DFT results

r²SCAN gives ordered TbNi₃Ga₀.₅Al₄.₅ [P6/mmm, #191] a line resistivity at 8 nm linewidth and 300 K (square cross-section, r2SCAN) of 13.6 μΩ-cm.

the Boltzmann equation for a metal (on r2SCAN's electron-phonon coupling, with PBEsol's spin-orbit correction) gives AcMg2Si2 [P4/mmm] (spin-orbit: if heavy) a phonon contribution to the electrical resistivity at 300 K at the r2SCAN level, with any spin-orbit coupling (SOC) correction included of 21.00 μΩ-cm, a lowest principal value of ρe-ph at 300 K from r2SCAN with any correction for spin-orbit interaction of 17.70 μΩ-cm, a r2SCAN electrical resistivity anisotropy ratio (max/min, including any SOC correction) of 1.89, a r2SCAN electron mean free path at 300 K, including any spin-orbit correction of 11.8 nm, a Drude momentum relaxation time of electrons at 300 K in r2SCAN, with any spin-orbit coupling correction included of 15.4 fs and a line resistivity at 8 nm linewidth and 300 K (square cross-section, r2SCAN with any spin-orbit coupling correction) of 43.4 μΩ-cm.

r²SCAN gives ZnMnO₂ [Pmn2₁, #31] a formation enthalpy of -1.75 eV atom⁻¹.

PBEsol, with the gap widened to HSE06's gives 2H-MoSe₂ (carriers: electrons) an ε∞ (scissor-corrected to the HSE06 gap) of 11.7 and a static permittivity εs (HSE06-corrected band gap) of 12.1.

HSE06 predicts that Cu₂HgTiSe₄ [I4̄2m, #121] has a calculated band gap of 0.98 eV.

r²SCAN gives Ir8Si5 [Pm-3m] a net magnetic moment μ of 0.00 μB per atom.

HSE06 gives TmHO [F4̄3m, #216] (temperature: 300) a BTE-calculated κ_latt in the direction of easiest heat flow at 300 K (DFT-HSE06) of 32.94 W/(m K), a mean lattice contribution to the thermal conductivity at 300 K with all elements monoisotopic (Boltzmann equation, HSE06) of 32.96 W/(m K), a fractional four-phonon scattering rate Γ4/Γ_tot of heat-carrying phonons at 300 K from the HSE06 Boltzmann transport equation (BTE) of 7.8 %, a mean free path above which phonons carry half of the heat at 300 K (Boltzmann transport, HSE06) of 98.6 nm, a κph(300 K) along a from HSE06 Boltzmann transport calculations of 32.94 W/(m K) and a HSE06-BTE κl ∥ b at 300 K of 32.94 W/(m K).

r2SCANh gives Cu₂ZnSiTe₂S₂ [C2, #5] a formation enthalpy of -0.46 eV atom⁻¹.